Calculated properties

Al3BN4 (space group Cm, #8) / r²SCAN / density 3.30 g cm⁻³ / decomposition energy ΔE_d (compound minus competing phases) 259 meV atom⁻¹ / E_coh per atom 5.82 eV/atom
HoFeI (space group R-3m) / r2SCAN+rVV10 / density 7.41 g cm⁻³ / decomposition energy ΔE_d (compound minus competing phases) 76 meV atom⁻¹ / electronic density of states at the Fermi level N(E_F) 0.35 per eV per atom